Task: estimate the HSE06 result for SnTiS3Se (#156).
Answer: computed lowest direct bandgap 0.914 eV

Q: What does revTPSS give for SrBaNI (#160)?
A: The ΔHf is -1.2 eV per atom.

Q: What does revPBE give for Al3PAs2 (#44) (+2% uniaxial strain parallel to [100])?
A: The total energy per atom referenced to zero strain is 3.002 meV atom⁻¹ and the tension-positive uniaxial stress is 2.103 GPa.

Q: What does r²SCAN give for HgAl2S4 (I-4) (on the lattice of HgGa2S4)?
A: The effective mass of electrons is 0.28 m_0.

Task: estimate the PBEsol result for ordered TiTa0.5Nb0.5Ru2 (#123).
Answer: a 4.375 Å, cell length c 6.197 Å, density 10.83 g/cm3, ⟨dNN⟩ 2.678 Å, minimum first-shell distance around Ru 2.675 Å and first-shell Ru bond distance (max.) 2.687 Å

In the lab, Mn3GaC (cubic perovskite, Pm-3m) shows a saturation moment per atom of 0.852 μB (ferromagnetic cubic phase).
Q: What does PBE give for antiperovskite Mn3GaC (Pm-3m) (spins alternating (111) planes)?
A: The magnetization M is 0.0 μ_B/atom.

Q: What does PBE give for MgZnO2 (Cm)?
A: The V/N is 10 Å³/atom.

Task: estimate the AM05 result for W3O8 (Cmmm) (-1.5% biaxial strain in the (001) plane).
Answer: computed band gap Eg 0.0 eV

Task: estimate the MACE-MPA-0 (machine-learned potential) result for ScInN2 (Pmm2) (remark: without LO-TO splitting).
Answer: ω_max(Γ) 570 cm-1

Task: estimate the r²SCAN result for WCuSe4 (#2).
Answer: density 7.187 g/cm3, ⟨dNN⟩ 2.404 Å, a 5.525 Å, unit-cell parameter b 6.192 Å, cell length c 7.652 Å and average Se-site bond length (first coordination sphere) 2.477 Å

Q: What does optB88-vdW give for PbSnSTe (P4/mmm)?
A: The lowest zone-center optical phonon frequency (negative if imaginary) is -124.0 cm-1.

Q: What does PBE give for Mn2Sm2TbGe3 (#63)?
A: The V/N is 21 Å³/atom.

Task: estimate the r²SCAN result for CuSnPF (#123).
Answer: V/N 17 Å³/atom

Q: What does SevenNet-0 (machine-learned potential) give for PtPdTe2 (#164) (pressurized to 2 GPa)?
A: The V/N is 22 Å³/atom.

Q: What does LDA give for CoCrAs (#129) (under biaxial strain of +4.5% in the (001) plane)?
A: The D(E) averaged from about 0.2 eV below to about 0.2 eV above EF is 1.209 states/eV per atom, the spin polarization around the Fermi energy is 64.37 %, the largest atomic spin magnetic moment is 1.893 Bohr magnetons, the total energy per atom referenced to zero strain is 49.85 meV atom⁻¹ and the avg. in-plane stress (+ = tension) is 13.04 GPa.

Q: What does PBEsol give for a 2D sheet of ordered Ta0.5Nb0.5SSe (uniaxial Δa/a0 = +1%, with a the shortest lattice vector)?
A: The lateral strain ε_lat (in-plane) is -0.169 %.